crystal; theory; remark; result
Bi on top of a-ZrO2; r2SCAN with HSE06 band edges; "a learned potential made the glass; doubtful"; hole Schottky barrier 3.555 eV
rhombohedral PrAlO3(0001)/hexagonal WS2(0001) stack; r2SCAN+rVV10 with HSE06 band edges; 4f levels left out; "E_v(PrAlO3) - E_v(WS2) -2.13 eV; E_c(PrAlO3) - E_c(WS2) 1.81 eV"
cubic CaF2(110)/cubic Rh(110); r2SCAN+rVV10; this method missed its lab check; zero-frequency relative permittivity of the film in the normal direction 6.93
Y3Cr on top of a-HfO2; r2SCAN with HSE06 band edges; "a learned potential made the glass; doubtful"; hole Schottky barrier 4.575 eV